At the RPBE ΔSCF on r²SCAN+rVV10 geometries level, a C atom (bonded to 3 H and C) of intact adsorbed EtOH on Ru(0001), with a quarter layer of O in hcp hollows (2×2) (coverage 0.99 per nm²) (remark: not checked against measurements; the hole is probably overscreened in this small cell) shows a core-level C 1s binding-energy shift (relative to C bonded to 3 H and C in gaseous EtOH, after adding the adsorbate-free surface's work function) of -0.54 eV. At the HSE06-D3(BJ)//r²SCAN+rVV10 level, the etch step *ZrF5 + *O + HF(g) + HF(g) → *ZrF5-F + *O-H + HF(g) (HF splitting its H-F bond over ZrF5 and O, with a second HF as the proton's relay) on fluorinated monoclinic ZrO2(-111), with 18.0 F per nm² (1.33 nm² cell) (remark: not checked against measurements; a higher saddle may lie on the way; other bonds change too; the barrier may be largely the molecule's release from another site; the product isn't quite the equation's; the saddle covers only a later part of the step; the saddle covers only part of the step; the surface is metastable, as it has a lower form) shows a reverse barrier height measured from the adsorbed product state of 0.74 eV.